Crystal	System	Functional	Remark	Domain-wall propagation barrier in the absence of the defect, at equal wall area [eV]
wurtzite GaN with O replacing N at the 180° domain wall on (21-30)	IDB* domain wall, kink-to-kink distance 2½ cells, step carried by the kinks already present, charge state q = +1, planar defect density of 1 per 87 Å² of wall	PBEsol on r2SCAN+rVV10 geometries	not checked against measurements	1.095